Computed values

We ran the study of adsorption in the RPA (on RPBE's orbitals and structures) on the (001) surface of Pt5ZnAs [P4/mmm] and found that its E(top) − E(best other site) for H in the RPA is 0.52 eV.
When the (110) surface of half-Heusler MgPdSb [F-43m] is calculated with the study of adsorption in the RPA (on RPBE's orbitals and structures), the E(top) − E(best other site) for H in the RPA is 0.02 eV.